First-principles data

r²SCAN predicts that a LuSbZr(001) slab (No. 139) (Lu-terminated, with Sb beneath) has a tensile surface stress averaged over directions of -0.7 N/m.

r²SCAN predicts that the (210) surface of PdSbSe (P213) (ending in 2 Sb over 2 Pd) has a tensile surface stress averaged over directions of 1.1 N/m.

r²SCAN gives the (102) surface of La3Ag (P4/mmm) (ending in La over LaAg) a tensile surface stress averaged over directions of 0.5 N/m.

r²SCAN gives a RhRuSnZn(100) slab (No. 216) (terminated by half a layer of RuRh, with ZnSn beneath) a tensile surface stress averaged over directions of 1.4 N/m.

r²SCAN predicts that an Al2Ba3Ge2(001) slab (No. 71) (Ba-terminated, with Ge beneath) has a tensile surface stress averaged over directions of 0.9 N/m.

r²SCAN predicts that a Ti(111) slab (No. 69) (Ti-terminated, with Ti beneath) has a tensile surface stress averaged over directions of 0.6 N/m.

r²SCAN predicts that a GeO6SrW(0001) slab (No. 149) (terminated by half a layer of Sr, with 3 O beneath) has a tensile surface stress averaged over directions of -1.2 N/m.

r²SCAN+rVV10 predicts that a Ho7I12Pt(31-42) slab (No. 148) (Ho-terminated, with Ho5PtI12 beneath) (remark: 4f levels left out) has a tensile surface stress averaged over directions of 0.4 N/m.